DFT results

r2SCAN on HSE06 geometries gives a defect pair of a tungsten substitutional on hafnium and a scandium substitutional on hafnium in monoclinic HfO2 (charge -1, spin 1, about C1 symmetry, nucleus: O with 1 W at 1.99 Å, 1 Hf at 2.03 Å and 1 Sc at 2.17 Å, 1.99 Å from the atom with the most spin) a nuclear quadrupole coupling constant of ¹⁷O of -2.25 MHz and a net unpaired spin inside the atomic Voronoi polyhedron of 0.064 electrons.